DFT results

| crystal | space group | system | method | remark | result | expt. |
|---|---|---|---|---|---|---|
| monoclinic C2LiO2 | C2/m | - | DFT-HSE06 | without LO-TO splitting | top zone-centre optical mode 1903 cm⁻¹ | - |
| Nb2AgC | R-3m | - | DFT-r2SCAN | - | lowest q = 0 optical phonon frequency ν_opt (minus sign if imaginary) 71.15 cm⁻¹ | - |
| tetragonal Cu3Ru | I4/mmm | - | DFT-PBEsol | - | electrical resistivity at 300 K 24.6 uOhm cm | - |
| orthorhombic Co3Ga3Mn3NbTa2 | Imm2 | - | DFT (LDA) | - | near-Fermi-level density of states (DOS, window half-width ≈ 0.4 eV) 0.577 states/eV per atom | - |
| RhAg2Zn4 | I4/mmm | - | DFT (LDA) | - | near-Fermi-level density of states (DOS, window half-width ≈ 0.2 eV) 0.327 states/eV per atom | - |
| monoclinic Ag4AuSn | C2 | - | DFT (LDA) | - | near-Fermi-level density of states (DOS, window half-width ≈ 0.2 eV) 0.250 states/eV per atom | - |
| trigonal Al2InO6Sc | P-3m1 | - | HSE06+BSE | - | n(589 nm) with excitonic effects 1.965 | - |
| Sr4ZrPb3O12 | P-1 | -0.8% biaxial strain in the (010) plane | DFT-r2SCAN | - | strain energy 1.351 meV per atom; average in-plane stress (σxx + σyy)/2 (tensile > 0) -1.889 GPa | - |
| monoclinic Br2CdI4Sn2 | C2/m | - | r²SCAN+rVV10 | - | bulk modulus B0 15 GPa | - |
| dreyerite (BiO4V) | - | - | LAK | - | computed band gap Eg 3.21 eV | - |
| rhombohedral Be3CdSTe3 | R3m | - | PBEsol+U+SOC | - | lowest q = 0 optical phonon frequency ν_opt (minus sign if imaginary) 66.87 cm⁻¹ | - |
| monoclinic Al7Ru | P2/m | - | DFT-PBEsol | - | elastic Debye temperature θD 459.8 K | - |
| rhombohedral CaCd2Te5Zn2 | R3m | - | DFT-HSE06 | - | volume per atom 34.3 Å^3/atom | - |
| SnVAsO6 | P312 | - | HISS | not the ground state | volume per atom 10.1 Å^3/atom | - |
| tetragonal CoFe3Sn8 | P422 | - | DFT-r2SCAN | - | lowest q = 0 optical phonon frequency ν_opt (minus sign if imaginary) 72.97 cm⁻¹ | - |
| CaTlSbI4Br2 | C2 | - | DFT-r2SCAN | - | reciprocal of the direction-averaged inverse hole effective mass 1.605 mₑ | - |
| monoclinic Al3As4GaIn2P2 | Cm | under 3 GPa | DFT-r2SCAN | - | lowest q = 0 optical phonon frequency ν_opt (minus sign if imaginary) 36.76 cm⁻¹ | - |
| tetragonal OsSi2 | P4/mmm | - | DFT-HSE06 | - | enthalpy of formation -0.29 eV atom⁻¹ | OsSi2 (Cmce): formation enthalpy -24.6 kcal/mol (298 K) |
| orthorhombic RuTi | Pnma | - | vdW-DF-cx | - | near-Fermi-level density of states (DOS, window half-width ≈ 0.2 eV) 0.732 states/eV per atom | - |
| Pt | Fm-3m | +0.75% biaxial strain in the (111) plane | DFT-HSE06 | - | near-Fermi-level density of states (DOS, window half-width ≈ 0.2 eV) 1.379 states/eV per atom; average vF 5.137 10⁵ m/s | - |
| Ti3Nb3Al2C4 | P-3m1 | - | DFT-r2SCAN | - | enthalpy of formation -0.80 eV atom⁻¹ | - |
| orthorhombic Fe3Ga | Immm | [010] axis strained uniaxially by +1% | DFT-HSE06 | - | near-Fermi-level density of states (DOS, window half-width ≈ 0.2 eV) 0.359 states/eV per atom; spin polarization near EF -38.18 %; maximum local spin moment 3.138 μ_B; strain energy 0.309 meV per atom; tension-positive uniaxial stress 0.569 GPa | unstrained Fe3Ga (Fm-3m): ordered moment 2.18 μB (for Fe, 298 K, site D) |
| orthorhombic AuRbSe | Cmcm | with the lattice vectors of CsAuSe | DFT-HSE06 | - | mean NN distance 2.812 Å; average distance from the Rb site to its 13 nearest neighbors 4.019 Å | - |
| hexagonal AlGaSc | P-6m2 | - | DFT-PBEsol | - | volume per atom 17.4 Å^3/atom | - |